Computed values

crystal; space group; functional; unsigned longitudinal piezoelectric modulus d in the c direction [pC/N]
NaH; F-43m, cubic; r²SCAN, for one domain at 0 K; 0.0
Sm3AuSnS7; P63, hexagonal; r²SCAN, for one domain at 0 K; 56.1